When Cl substituting for Se in Mg2SeTe (R3m) (1 in 16) is calculated with optPBE-vdW (remark: doubtful: it includes the strain energy of another functional's geometry), the substitution energy E_sub is 0.96 eV.
When the P_O defect (site 1 of 2) in Ti2O3 (Immm, orthorhombic) (1 out of 27) is calculated with PBEsol, the substitution energy E_sub is 5.88 eV.
When the Na_Hg defect in AgCuHgGeTe4 (I-4, tetragonal) (1 out of 5) is calculated with HSE06, the substitution energy E_sub is -0.83 eV.
We ran vdW-DF-cx on the Pt_Au defect (5-fold site) in YAu2Al4Si (P4/nmm, tetragonal) (1 out of 8) (remark: doubtful: it includes the strain energy of another functional's geometry) and found that its substitution energy E_sub is -1.37 eV.
When the P_C defect in Ta2CN (P-6m2, hexagonal) (1 out of 8) is calculated with r2SCAN, the substitution energy E_sub is 0.46 eV.
We ran PET-OMat-S (machine-learned potential) on the Bi_Ta defect in TaSi4C5 (P3m1, trigonal) (1 out of 4) and found that its substitution energy E_sub is 4.33 eV.
We ran HSE06 on Sn substituting for Al (site 1 of 2) in In2AlAs3 (Pm) (1 in 4) (remark: doubtful: it includes the strain energy of another functional's geometry) and found that its substitution energy E_sub is 1.77 eV.
When the Te_Cl defect in Cs2NbClI5 (I4mm, tetragonal) (1 out of 4) is calculated with HSE06, the substitution energy E_sub is 1.44 eV.
When the O_N defect in HfMoN (P4/nmm, tetragonal) (1 out of 8) is calculated with r2SCAN, the substitution energy E_sub is -1.70 eV.
When the Te_Se defect (next to 6 Pb) in MgPb2Se3 (P-3m1, trigonal) (1 out of 12) is calculated with r2SCAN, the substitution energy E_sub is 0.62 eV.
When the Ga_Zr defect in monoclinic ZrO2 (P21/c, monoclinic) (1 out of 8) is calculated with PBEsol, the substitution energy E_sub is 7.68 eV.
We ran PET-OMat-S (machine-learned potential) on the In_Sn defect in ordered MgSn0.5Ge0.5N2 (Pmn21, orthorhombic) (1 out of 4) and found that its substitution energy E_sub is 1.09 eV.